Q: What does r2SCAN meta-GGA give for Ti₃TaC₄ in Pm3̄m, No. 221?
A: The states at Fermi level with spin-orbit coupling is 0.21 per eV per atom and the cohesive energy with spin-orbit coupling is 7.45 eV/atom.

Task: estimate the r2SCAN+rVV10 result for K₃I₂Br in P3̄m1, No. 164.
Answer: rms displacement at 298 K (K, c) 0.177 Å, rms displacement at 298 K (K, perpendicular to c) 0.177 Å, rms displacement at 298 K (I, c) 0.173 Å, rms displacement at 298 K (I, perpendicular to c) 0.174 Å, rms displacement at 298 K (Br, c) 0.174 Å and rms displacement at 298 K (Br, perpendicular to c) 0.170 Å

Task: estimate the r2SCAN+U result for V2Si4O11 in P-1 (at 300 K).
Answer: frequency below which heat is carried in 100 nm grains (50%) 75 cm-1 and frequency below which heat is carried in 100 nm grains (90%) 279 cm-1

Q: What does r2SCAN+rVV10 give for Ba2InSbS5 in Cmc21 (remark: has imaginary modes; without LO-TO splitting)?
A: The highest zone-center phonon frequency is 342 cm-1.

Task: estimate the r2SCAN+rVV10 result for Ba₃GeS₅ in I4/mcm, No. 140.
Answer: rms displacement at 298 K (Ba, c) 0.116 Å, rms displacement at 298 K (Ba, perpendicular to c) 0.106 Å, rms displacement at 298 K (Ge, c) 0.079 Å, rms displacement at 298 K (Ge, perpendicular to c) 0.095 Å, rms displacement at 298 K (S, c) 0.117 Å and rms displacement at 298 K (S, perpendicular to c) 0.128 Å

Q: What does r2SCAN+U give for SrMnTi(PO4)3 in Cc (remark: without LO-TO splitting)?
A: The highest zone-center phonon frequency is 1194 cm-1.

Q: What does r2SCAN + spin-orbit coupling give for Ba₂Ge in Pnma, No. 62 (remark: The undoped crystal's own electrons and holes change the coefficient by 10 μV/K or more up to 10¹⁸ per cm³ at 300 K, up to 10¹⁹ at 600 K and up to 10²⁰ at 900 K, and the second set's often at heavier doping and lower temperature too. Those values, of which some even have their sign reversed, hang on the gap, and on giving electrons and holes the same relaxation time. r2SCAN usually makes a gap too narrow. HSE06 gives these bands a gap of 0.33 eV)?
A: The undoped conductivity over relaxation time (a, 300 K) is 0.025 ×10¹⁸ per Ω m s, the undoped conductivity over relaxation time (a, 600 K) is 0.38 ×10¹⁸ per Ω m s, the undoped conductivity over relaxation time (a, 900 K) is 1.3 ×10¹⁸ per Ω m s, the undoped conductivity over relaxation time (b, 300 K) is 0.053 ×10¹⁸ per Ω m s, the undoped conductivity over relaxation time (b, 600 K) is 0.78 ×10¹⁸ per Ω m s and the undoped conductivity over relaxation time (b, 900 K) is 2.4 ×10¹⁸ per Ω m s.

Task: estimate the r2SCAN+rVV10 and r2SCAN result for Ba2BiAlSe5 in Cmc21.
Answer: electron Frohlich coupling 2.03, electron polaron binding 39 meV, electron polaron mass 0.74 m_e, hole Frohlich coupling 2.61, hole polaron binding 51 meV and hole polaron mass 1.6 m_e

Task: estimate the r2SCAN meta-GGA result for Sr7Hf(BO3)6 in R-3.
Answer: rms displacement at 298 K (Sr, c) 0.093 Å, rms displacement at 298 K (Sr, perpendicular to c) 0.098 Å, rms displacement at 298 K (Hf, c) 0.062 Å, rms displacement at 298 K (Hf, perpendicular to c) 0.071 Å, rms displacement at 298 K (B, c) 0.084 Å and rms displacement at 298 K (B, perpendicular to c) 0.086 Å

Q: What does r2SCAN meta-GGA give for InNbB₂O₆ in Pmn2₁, No. 31 (remark: has imaginary modes; without LO-TO splitting)?
A: The highest zone-center phonon frequency is 1509 cm-1.

Task: estimate the r2SCAN meta-GGA result for BaZnO2 in Pnma.
Answer: electronic permittivity 3.96, ionic permittivity 9.92, refractive index 1.99, birefringence 0.076, reflectance below the gap 0.109 and electronic polarisability 7.73 Å³ per formula unit

Task: estimate the r2SCAN + spin-orbit coupling result for AgCd₂GaSe₄ in Pm, No. 6 (remark: The undoped crystal's own electrons and holes change the coefficient by 10 μV/K or more up to 10²⁰ per cm³ at 300 K, up to 10²⁰ at 600 K and up to 10²⁰ at 900 K, and the second set's often at heavier doping and lower temperature too. Those values, of which some even have their sign reversed, hang on the gap, and on giving electrons and holes the same relaxation time. r2SCAN usually makes a gap too narrow. HSE06 gives these bands a gap of 0.02 eV).
Answer: undoped conductivity over relaxation time (best conducting, 300 K) 5.6 ×10¹⁸ per Ω m s, undoped conductivity over relaxation time (best conducting, 600 K) 13 ×10¹⁸ per Ω m s, undoped conductivity over relaxation time (best conducting, 900 K) 22 ×10¹⁸ per Ω m s, undoped conductivity over relaxation time (second, 300 K) 2.4 ×10¹⁸ per Ω m s, undoped conductivity over relaxation time (second, 600 K) 5.4 ×10¹⁸ per Ω m s and undoped conductivity over relaxation time (second, 900 K) 8.1 ×10¹⁸ per Ω m s

Q: What does r2SCAN meta-GGA give for Sc₂MgRh₃ in P4/mmm, No. 123?
A: The electron phonon coupling lambda is 0.11, the three lowest branches share of lambda is 28 %, the superconducting temperature is 0.00 K, the superconducting temperature anisotropic is 0.00 K, the Sommerfeld coefficient with phonon enhancement is 4.9 mJ/(K² mol of formula units) and the states of both spins at Fermi level is 0.31 per eV per atom.

Q: What does r2SCAN+rVV10 give for SiAsS₃ in C2/m, No. 12?
A: The formation energy is -0.4 eV/atom.

Task: estimate the r2SCAN meta-GGA result for MgCdTe₂ in Pmn2₁, No. 31.
Answer: Frohlich binding (hole) 25 meV and Frohlich binding (electron) 12 meV

Q: What does r2SCAN + spin-orbit coupling give for Ag3PS4 in P-43n (remark: The undoped crystal's own electrons and holes change the coefficient by 10 μV/K or more up to 10¹⁸ per cm³ at 900 K, and the second set's often at heavier doping and lower temperature too. Those values hang on the gap, and on giving electrons and holes the same relaxation time. r2SCAN usually makes a gap too narrow. HSE06 gives these bands a gap of 1.86 eV)?
A: The undoped conductivity over relaxation time (900 K) is 0.0059 ×10¹⁸ per Ω m s.